a NdSbTe(001) slab (P4/nmm, tetragonal) (slab thickness = 9.2 Å) was studied in DFT-PBEsol (remark: doubtful), where its density of states within about 0.2 eV of the Fermi level equals 1.364 states/eV per atom and its spin polarisation near the Fermi level equals 84.74 %. A neutral vacancy on the B sublattice in HfFe₂B₂ (I4/mmm, tetragonal) (40-atom supercell) was studied in DFT (r2SCAN), where its density of states within about 0.4 eV of the Fermi level equals 0.399 states/eV per atom, its spin polarisation near the Fermi level equals 0.44 %, its net spin moment of the cell equals 1.696 μB and its largest spin moment on one atom equals 2.184 μB. Within DFT (r2SCAN), Mn3Ge2 (R-3m) is found to have a density of states within about 0.2 eV of the Fermi level of 0.478 states/eV per atom, a spin polarisation near the Fermi level of -52.94 % and a largest spin moment on one atom of 2.826 μB. Within PBEsol+DMFT, an YFeGe₂(112̄0) slab (R3̄m, rhombohedral) (slab thickness = 4.0 Å) (remark: not the ground state) is found to have a largest lasting moment of a d shell in the paramagnet of 2.126 μB and a largest instantaneous moment of a d shell of 2.458 μB. An I-for-S substitution (site 4 of 4) in wurtzite-kesterite Ag₂ZnSiS₄ (site fraction 1/16) was studied in hybrid DFT (HSE06), where its lattice constant a equals 6.427 Å, its lattice constant b equals 6.715 Å, its lattice constant c equals 10.32 Å, its mean distance from the doped site to its 4 nearest neighbours equals 2.869 Å and its change in volume per atom equals 3.720 %. Within DFT (LDA), Cl substituting for N (next to 6 Hf) in Hf3ZrCN2 (R3m) (1 in 8) is found to have a density of states within about 0.4 eV of the Fermi level of 0.426 states/eV per atom. A (001) thin film of FeCo₆Ni₂ (about 10 Å thick, orientation given in the ordered crystal's axes, with palladium in place of the outermost cobalt) was studied in DFT (r2SCAN), where its magnetic moment equals 1.4 μB/atom. A neutral native Nb interstitial in Nb₄GaC₂P (P6̄m2, hexagonal) (32-atom supercell) was studied in DFT (r2SCAN), where its largest shift of a host atom equals 1.948 Å. YIrPtSi₂ (P4/nmm, tetragonal) was studied in HSE12, where its density of states within about 0.2 eV of the Fermi level equals 0.231 states/eV per atom. A Ge-for-As substitution in CsH₆AsC₂Se₂ (C2/c, monoclinic) (site fraction 1/4) was studied in hybrid DFT (HSE06), where its calculated widest gap near the Fermi level equals 1.869 eV, its calculated gap between filled and empty levels equals 1.611 eV, its net spin moment of the cell equals 1 μB and its largest spin moment on one atom equals 0.297 μB. A neutral Se-on-S antisite defect (next to 3 Ti) in TiSnSSe₃ (P3m1, trigonal) (36-atom supercell) was studied in rVV10, where its density of states within about 0.4 eV of the Fermi level equals 0.304 states/eV per atom. a HfNi₈(110) slab (I4/mmm, tetragonal) (slab thickness = 10.7 Å) was studied in vdW-DF-C09, where its work function equals 4.5 eV.